Computed values

With PET-MAD-S 1.6 (machine-learned potential), we obtain for Pt2CuB (Imma, No. 74) a B_0 of 167 GPa.
With SevenNet-0 (machine-learned potential), we obtain for BaPb2F6 (Immm, No. 71) a B_0 of 59 GPa.
Calculations on Pd2AuZn3 (P4/mmm) with GGA-PBEsol yield a B_0 of 156 GPa.
With SevenNet-0 (machine-learned potential), we obtain for Cs2FCl (R-3m, No. 166) a B_0 of 17 GPa.
With LDA, we obtain for Sr2Au (Fm-3m, No. 225) a B_0 of 31 GPa.
Calculations on Ba2TeI2 (R-3m, No. 166) with rVV10 yield a B_0 of 18 GPa.
Calculations on Zr2AuAg (I4/mmm) with GGA-PBEsol yield a B_0 of 130 GPa.
With PET-OMAD-S (machine-learned potential), we obtain for M'-LuTaO4 (P2/c, No. 13) (remark: doubtful: this method may have relaxed the cell to another structure than the given one) a B_0 of 123 GPa.
With r²SCAN, we obtain for Sr2AlNbO6 (I4/m, No. 87) (remark: doubtful) a B_0 of 185 GPa.
Calculations on In5NP3As (Imm2, No. 44) with GFN1-xTB (tight binding) yield a B_0 of 64 GPa.
Calculations on TaNb5 (C2/m, No. 12) with PET-MAD-S 1.6 (machine-learned potential) yield a B_0 of 109 GPa.
With HSE, we obtain for AgAl7 (P4/mmm) a B_0 of 83 GPa.
Calculations on Zr2Co2Sn (Cmmm, No. 65) with GGA-PBEsol yield a B_0 of 133 GPa.
Calculations on La2ScZn (P4mm, No. 99) with GGA-PBEsol yield a B_0 of 39 GPa.
Calculations on Ba3HgN2O (P4/mmm, No. 123) with HSE yield a B_0 of 61 GPa.
With GGA-PBEsol, we obtain for Cs3La2ScS6 (Cm, No. 8) a B_0 of 42 GPa.
Calculations on TaSi5C6 (P3m1, No. 156) with GFN1-xTB (tight binding) (remark: doubtful: the cell is unstable against strain in DFT) yield a B_0 of 188 GPa.
With PET-MAD-S 1.6 (machine-learned potential), we obtain for KLiHgF6 (P312, No. 149) a B_0 of 30 GPa.
With GGA-PBEsol, we obtain for CsNa4CuO2Se (P4/mmm, No. 123) a B_0 of 32 GPa.
Calculations on W6Al2GaC3 (Cm, No. 8) with SevenNet-0 (machine-learned potential) yield a B_0 of 197 GPa.
With SevenNet-0 (machine-learned potential), we obtain for Cr2Te3Se (P21) a B_0 of 38 GPa.
Calculations on TaWN (P31m, No. 157) with MACE-MPA-0 (machine-learned potential) yield a B_0 of 267 GPa.
With GGA-PBEsol, we obtain for Co4GaSn3 (Pmmm) a B_0 of 149 GPa.
Calculations on RbIrTe2 (P63/mmc) with MACE-MPA-0+D3(BJ) (machine-learned potential) yield a B_0 of 51 GPa.